First-principles data

When COOH adsorbed on Ru(0001) precovered with 1.9 (EtCp) per nm² (1.59 nm² cell) is calculated with r2SCAN+rVV10//rev-vdW-DF2 (remark: the same calculation in rev-vdW-DF2 missed its lab check on clean surfaces), the energy of formation from H₂O(g), CH₄(g) and H₂(g) is 1.09 eV.

We ran DFT (r2SCAN) on one added water molecule (whole or as two hydroxyls) in amorphous In-Ga oxide (In:Ga = 1:1) (at a site beside a void where it rests at charge 0 as two hydroxyls, with O bonded to Ga at 1.87 Å, In at 2.08 Å, and O bonded to Ga at 2.03 Å, In at 2.17 Å, Fermi level at the conduction band minimum, against water vapour) (remark: a learned potential made the glass; not checked against measurements, and a related check on crystals missed; without dispersion; one site in one model) and found that its ΔEf (charge 0) is -0.87 eV.

We ran RPBE//rev-vdW-DF2 on Rh(CH3C(O)CHC(CH2)O)(acac) adsorbed on Rh(111) (acac: acetylacetonate) (remark: the same calculation in rev-vdW-DF2 missed its lab check) and found that its formation energy ΔEf with respect to solid rhodium and gaseous CH₄, H₂O and H₂ is 14.21 eV.

We ran optB88-vdW//rev-vdW-DF2 on Co(tmeda) adsorbed on Co/Si-terminated CoSi2(110) (tmeda: tetramethylethylenediamine) (remark: the same calculation in rev-vdW-DF2 missed its lab check) and found that its formation energy ΔEf with respect to solid cobalt and gaseous CH₄, NH₃ and H₂ is 3.62 eV.

We ran r2SCAN+rVV10//rev-vdW-DF2 on MoF on Si-terminated tetragonal MoSi₂(112) (remark: the same calculation in rev-vdW-DF2 missed its lab check; some starts fell apart, so it may be short-lived) and found that its E_f [reference phases: Mo(s), HF(g), H₂(g)] is -1.26 eV.

We ran r2SCAN+rVV10//rev-vdW-DF2 on Mo(CH2CHCH2)Cp(CO) adsorbed on Mo(111) (remark: the same calculation in rev-vdW-DF2 missed its lab check) and found that its formation energy ΔEf with respect to solid molybdenum and gaseous CH₄, H₂O and H₂ is 7.18 eV.

We ran hybrid DFT (HSE06) on a substitutional fluorine impurity (F_O) in amorphous InGaZnO₄ prepared by melt quenching at 270 K/ps (where the host O had bonds of 1.82 Å to Ga and 2.14 and 2.32 Å to In, Fermi level at the bottom of the conduction band, with respect to 1/2 F₂ and 1/2 O₂) (remark: a learned potential made the glass; not checked against measurements; one site in one model) and found that its ΔEf (charge +1) is -0.96 eV and its ΔEf (charge -1) is 0.51 eV.

When atomic H adsorbed on Ir(111) precovered with 3.9 I per nm² (1.03 nm² cell) is calculated with r2SCAN+rVV10//rev-vdW-DF2 (remark: the same calculation in rev-vdW-DF2 missed its lab check on clean surfaces), the ΔE_form, H₂(g) reference is -0.56 eV and the shift in adsorption energy vs. the clean surface (positive if weaker) is 0.06 eV.